We ran DD-PBE0 on HSE06 geometries on the complex formed by a Ga substitutional on Si and an interstitial Li atom (Ga_{Si}–Liᵢ) in alpha-quartz SiO₂ (charge +1, spin 1/2, about C1 symmetry, nucleus: Ga with 4 O at 1.74 to 1.93 Å and 1 Li at 2.63 Å, part of the defect, 1.93 Å from the atom with the most spin) (remark: HSE06, which gave the structure, may spread the hole too far; the isotropic part lacks core polarization) and found that its gallium-69 contact hyperfine constant is -58.8 MHz and its dipolar hyperfine coupling T(⁶⁹Ga) (A∥ = A_iso + 2T) is -1.36 MHz.